Simulation summary

1. low-density amorphous InGaZnO4 (5.24 g/cm³), O atom (bonded to 2 Ga and 1 Zn; 2.94 Å from the defect) at an O vacancy holding one H (charge +1; as H on metal; the missing O was bonded to 2 Ga and 2 Zn; nearest metals Ga at 1.8 Å, Ga at 1.9 Å, Zn at 2.6 Å, Zn at 3.3 Å and Zn at 3.6 Å): r2SCAN meta-GGA (remark: not checked against measurements; a learned potential made the glass; without the cell's charged background, about 0.2 eV higher per unit of positive charge; with the core hole its sign may differ) O 1s binding energy shift without final-state effects, relative to the O average in the defect-free film 0.61 eV, change in the atom's initial-state O 1s binding energy on introducing the defect 0.22 eV
2. O3 adsorbate on non-crystalline SiO2 with an areal density of 4.1 OH groups per nm², associative (non-dissociative) adsorption at 0.69 nm⁻²: r2SCAN+rVV10 (remark: this method missed its lab check; one small patch, and a learned potential made the glass; the surface is metastable, as it has a lower form) adsorption energy, negative when adsorption is favourable -0.39 eV
3. H-terminated Si(001)-(2×1) except at the reaction site, reaction GeH4(g) → GeH3* + H* (dissociative adsorption; GeH3 goes to the Ge atom and H to the Si atom) at the two atoms of one dimer (bare Si and bare Ge), lateral cell area of 2.36 nm²: ωB97M-V//r2SCAN+rVV10 with a CCSD(T) cluster correction (remark: not checked against measurements) pre-reaction adsorption energy, negative when bound -0.35 eV, energy change on going from the separated reactants to the product -2.35 eV
4. (110) face of bare molybdenum, ordered monolayer of the phosphonic acid C12H27O3P (R-PO(OH)2 → RPO3H* + ½ H2, R = dodecyl), grafting density 3.58 molecules/nm², 1 per simulation cell: optB88-vdW on rev-vdW-DF2 geometries (remark: not checked against measurements) energy change per molecule on reaction of the gas with the uncoated surface (negative if energy is released) -4.11 eV
5. reaction Ru(Me-amd)2(CO)2* → Ru(CH3NC(CH3)NCH2)(Me-amd)(CO)2* + H* on Ru(10-11), Me-amd: N,N'-dimethylacetamidinate: rev-vdW-DF2 breaking C-H bond distance at the TS 1.51 angstrom, rigid-slab imaginary frequency at the first-order saddle point, given as a positive number 948 cm-1, net QTAIM charge on the adsorbate in the transition state -1.51 e, change in forward activation energy on including zero-point energy -0.11 eV
6. 2×1-reconstructed Si(100) with both atoms of each dimer terminated by one Cl apiece, reaction GeCl4 → GeCl3* + Cl* (opening one of the surface's Si-Si bonds), slab cell with a surface area of 1.18 nm²: HSE06-D3(BJ)//r2SCAN+rVV10 (remark: r2SCAN+rVV10 missed its lab check on barriers; a higher saddle may lie on the way; its electronic state is in doubt; the saddle covers only part of the step) activation barrier relative to the adsorbed state 2.24 eV, TS energy relative to separated reactants 1.87 eV
7. bare W(110), Mo(CO)6 adsorbed on a full inhibitor layer of trimethoxy(propyl)silane (bound by Si(nPr)(OMe)3 → SiC5H13O2* + CH2O* + ½ H2; 2.0 per nm²), 1.48 nm² cell: r2SCAN+rVV10 (remark: not checked against measurements) adsorption energy for molecular (undissociated) adsorption, negative if favorable -0.63 eV
8. C2/m β-Ga2O3 with 1.67% Ta substitution on the Ga sublattice (6.3×10²⁰ dopants/cm³), neutral dopants periodically arranged on sites with 6-fold oxygen coordination, undoped lattice constants from r2SCAN, SOC omitted: r2SCAN meta-GGA (remark: not checked against measurements) rms electron–impurity matrix element times supercell volume at momentum transfer 0.56 Å⁻¹, 0.92 eV from the band edge 7 eV Å³
9. a-InGaZnO (In:Ga:Zn = 2:1:2), O atom (neighbours Zn at 1.95 Å (which has 4 O), In at 2.06 Å (5 O), In at 2.16 Å (5 O), In at 2.64 Å (6 O)), pristine, quenched model 4, 1 eV broadening, energies calibrated against the measured ZnO peak: LAK with a full core hole on r2SCAN geometries (remark: not checked against measurements; a learned potential made the glass) O K-edge absorption cross section at the 1st of 3 peaks 0.94 Mb, O K-edge XANES peak height (absolute cross section, 2nd of 3 peaks) 0.71 Mb, photoabsorption cross-section σ at the 3rd of 3 O K-edge peaks 0.72 Mb
10. amorphous Si3N4 with 4.3 NH2 and 4.3 NH per nm², reaction [C2H3O2]* + HfI4 → I* + [C2H3O2]HfI3 at a full inhibitor layer of acetic acid (bound by AcOH + NH2* → C2H3O2* + NH3; 4.3 per nm²), 1.16 nm² cell, gas at 10 Pa: transition-state theory on HSE06-D3(BJ)//r2SCAN+rVV10 (remark: not checked against measurements; its edge-sharing tetrahedra may be unusually reactive; one patch of a glass that a learned potential made; the slab has a lower form; with estimated vibrations) log10(net TOF / s⁻¹) at 150 °C, without competing reactions -21.3, log10(net TOF / s⁻¹) at 250 °C, without competing reactions -14.9, log10(net TOF / s⁻¹) at 350 °C, without competing reactions -12.3
11. adsorbate-free cubic-phase TaN(100) with structural distortion, surface Ta atom (bonded to 5 N, and to O of the adsorbate; 0.5 Å below the adsorbate-free surface's top heavy atom; one of 2 alike) beside intact adsorbed O2, surface coverage 0.65 nm⁻²: r2SCAN+rVV10 (remark: the thin slab distorts; the surface is metastable, as it has a lower form; at best metastable, as a reacted form is lower) length of the shortest tantalum–nitrogen bond 2.19 angstrom, length of the longest tantalum–nitrogen bond 2.36 angstrom, tantalum–oxygen bond distance to the adsorbate 1.98 angstrom
12. hydroxylated (-111) face of monoclinic-phase HfO2 with singly coordinated OH at 2.3 nm⁻² and bridging OH at 2.3 nm⁻², band of the bend of OH bonded to two Hf (the higher in wavenumber of 2 such; 2 modes per cell) at the reacting site before the step OH* + EtSH → SEt* + H2O, A_cell = 1.3 nm²: r2SCAN+rVV10 (remark: such values missed their lab check in r2SCAN+rVV10) mean harmonic wavenumber weighted by IR intensity 1084 cm-1, harmonic frequency of the deuterated isotopologue (D replacing H) 786 cm-1
13. surface step Ti(NH)I4* + H* → Ti(NH)I3* + HI* on the N/Ti-terminated (100) face of TiN: rev-vdW-DF2 (remark: this method missed its lab check; the barrier may be too low, as DFT didn't follow the whole path) activation barrier with respect to the separately adsorbed reactants 1.18 eV
14. Au_1 on clean GaN(10-10): transition-state theory on PBEsol with r2SCAN+rVV10's prefactor (remark: the same calculation in r2SCAN+rVV10 missed its lab check on barriers) rate constant k_hop(25 °C) per path, easiest direction 110000 s⁻¹, rate constant k_hop(100 °C) per path, easiest direction 3.9e+06 s⁻¹, rate constant k_hop(250 °C) per path, easiest direction 2.2e+08 s⁻¹, rate constant k_hop(400 °C) per path, easiest direction 2.1e+09 s⁻¹
15. dissociation of adsorbed CH2NH into adsorbed CHNH and H on Pt(111): r2SCAN+rVV10//rev-vdW-DF2 (remark: not checked against measurements) reaction energy for separately adsorbed reactants and products -0.24 eV
16. gas-phase dissociative electron attachment e⁻ + WO(OMe) → W(OMe)⁻ + O: PBE0-D3(BJ)//ωB97X-D3(BJ) (remark: not checked against measurements) thermochemical threshold at 0 K 6.93 eV
17. tetragonal BaO3Ti (No. 99), Si-on-O substitution (SiO), Wyckoff 1b site, 2-fold coordinated by Ti, mean neighbour distance 2.05 Å: r2SCAN meta-GGA (remark: the perfect host is probably unstable at 0 K) shortest Si–O bond length, q = +4 1.62 angstrom, distance of the Si atom from the lattice site, charge +4 1.50 angstrom, shortest Si–O bond length, q = +2 1.72 angstrom, distance of the Si atom from the lattice site, charge +2 1.05 angstrom
18. amorphous In-Ga-Zn oxide (In:Ga:Zn = 1:3:6), Zn atom (bonded to 4 O; 2.86 Å from the defect) at interstitial H (charge -1; as H on metal; nearest metals Zn at 1.7 Å, In at 1.9 Å, Zn at 2.8 Å, Zn at 2.9 Å and Zn at 3.2 Å): LAK on r2SCAN geometries (remark: such values missed their lab check; a learned potential made the glass; usually not the lowest form at this charge) ⁶⁷Zn quadrupole coupling constant (C_Q) 25.9 MHz
19. amorphous In-Ga-Zn oxide (In:Ga:Zn = 1:1:2), O atom (bonded to 2 In and 2 Zn at 1.94 to 2.30 Å), defect-free, quenched sample 3: LAK on r2SCAN geometries (remark: such values missed their lab check; a learned potential made the glass) ¹⁷O NMR quadrupolar coupling parameter C_Q -2.22 MHz
20. near-interfacial In DB backed by one O and two As in the HfO2/InAs(001) heterostructure (In-terminated substrate), 0.3 Å into the InAs from interface 1, the upper cation-terminated (001) face of InAs against HfO2, total charge +1, reaction: In-H + H on an anion → bare In + H2: HSE06 + transition-state theory with a kT/h prefactor (remark: one path at one site in one model; an end point may not be fully relaxed; not checked against measurements) base-10 logarithm of the zero-point-corrected forward rate in s⁻¹ at 125 °C 3.7, base-10 logarithm of the zero-point-corrected forward rate in s⁻¹ at 400 °C 7.7
21. a-Al2O3 with a surface OH coverage of 7.2 per nm², reaction acetone → C3H5O* + H* (as an enolate), at a gas pressure of 10 Pa, in a 1.11 nm² simulation cell: transition-state theory on optB88-vdW//r2SCAN+rVV10 (remark: r2SCAN+rVV10 missed its lab check on sticking probabilities; a lower path may exist; includes a surface proton's move; one patch of a glass that a learned potential made; other bonds change too; the slab has a lower form; with estimated vibrations) log10 of the first-order rate constant for reaction of the adsorbed species, in s⁻¹, at 250 °C 2.9
22. diffusion of manganese along the Σ3 (111)[1-10] symmetrical tilt grain boundary in face-centered cubic copper: r2SCAN meta-GGA (remark: this method missed its lab check) Em of the substitutional Mn–Cu vacancy pair along [1-10] 0.73 eV, Em of the substitutional Mn–Cu vacancy pair along [11-2] 0.73 eV
23. HF attack on a GeF3-OSiH3 cluster representing oxidized SiGe with Ge–O bond rupture in aqueous medium, explicit solvation by 3 further H2O, 1 mol/L etchant, second pathway other than the lowest identified, proceeding associatively: LC-ωPBE-D3(BJ)/SMD//B3LYP-D4 (remark: this method missed its lab check; rough, as a constrained structure stands in for a saddle) effective activation Gibbs energy at 25 °C (maximum rise above the lowest preceding minimum, reactants included) 41.5 kJ mol⁻¹
24. a-InGaZnO (In:Ga:Zn = 2:1:1), O atom (bonded to 3 In and 1 Zn; 3.06 Å from the defect) at an O vacancy (charge +2; the missing O was bonded to 2 In and 2 Ga; nearest metals In at 2.2 Å, In at 2.5 Å, Ga at 2.5 Å, Ga at 2.6 Å and In at 3.0 Å): r2SCAN meta-GGA (remark: such values missed their lab check; a learned potential made the glass; includes a lasting rearrangement of the glass) ¹⁷O NMR quadrupolar coupling parameter C_Q 2.62 MHz, EFG asymmetry parameter η 0.44
25. gas-phase dissociation FeCp⁺ → Fe + Cp⁺: ωB97M-V//ωB97X-D3(BJ) (remark: not checked against measurements; unsure, as CCSD(T) disagrees) energy of dissociation at 0 K 4.16 eV
26. HfZrO4 (Pc), Al on Zr's site next to interstitial H, an ordered alloy, in its lowest form at each charge: HSE06 hybrid DFT (remark: not checked against measurements) charge-state -2 relaxation volume, Fermi level pinned to the valence band edge 1.5 Å^3, relaxation volume at charge -2, Fermi level at the bottom of the conduction band -2.0 Å^3, slope of defect formation energy vs. (001) biaxial tensile strain, charge state -2, Fermi level at VBM 36 meV/%, dE^f/dε under [100] uniaxial tension, charge state -2, EF = EV 7 meV/%
27. a-InGaZnO (In:Ga:Zn = 10:1:1), In atom (bonded to 5 O; to 6 O without the defect; 2.52 Å from the defect) at interstitial H (charge -1; as H on metal; nearest metals In at 2.0 Å, In at 2.0 Å, In at 2.5 Å, In at 3.0 Å and Zn at 3.1 Å): LAK on r2SCAN geometries (remark: such values missed their lab check, which had only other elements; a learned potential made the glass; usually not the lowest form at this charge) ¹¹⁵In quadrupole coupling C_Q (eQV_zz/h) 264 MHz
28. polar orthorhombic HfO2 with Ce substituting for 6.25% of the cations, epitaxial constraint: polar phase (001), biaxial strain -1%, orientation of lowest energy for this phase, 1 SQS, Hf30Ce2O64: HSE06 on r2SCAN+rVV10 geometries (remark: not checked against measurements) ΔE vs. polar Pca21 film 0.0 meV per formula unit
29. gaseous Ga(MeCp), name: (methylcyclopentadienyl)gallium: CCSD(T)//ωB97X-D3(BJ) (remark: not checked against measurements) vertical ionization energy 8.53 eV, adiabatic ionization potential 7.97 eV
30. H3O⁺-assisted cleavage of the Si–O bond by H3PO4 in water for the Si(OSiH3)(OH)2-OSiH3 cluster model of SiO2, associative reaction path, 1 M etchant as a preformed complex, 3 added explicit waters: LC-ωPBE-D3(BJ)/SMD//B3LYP-D4 (remark: this method missed its lab check) Gibbs free energy of the reactant complex relative to the separated reactants at 25 °C 18.9 kJ mol⁻¹, Gibbs free energy change at 25 °C from the separated reactants to transition state 1 (Si-O bond-forming step) 62.8 kJ mol⁻¹, free energy of intermediate 1 (adduct) at 25 °C with respect to the separated reactants 50.3 kJ mol⁻¹, ΔG(separated reactants → TS2) at 25 °C (H transfer) 57.9 kJ mol⁻¹, Gibbs free energy change from the separated reactants to the second intermediate, an adduct, at 25 °C 59.3 kJ mol⁻¹, ΔG(separated reactants → product complex) at 25 °C 33.1 kJ mol⁻¹
31. amorphous In-Ga-Zn oxide (In:Ga:Zn = 3:2:1), In atom (bonded to 5 O at 2.09 to 2.21 Å), defect-free, quenched sample 2: LAK on r2SCAN geometries (remark: such values missed their lab check, which had only other elements; a learned potential made the glass; the sign means little, as η is near 1) ¹¹⁵In quadrupole coupling C_Q (eQV_zz/h) -243 MHz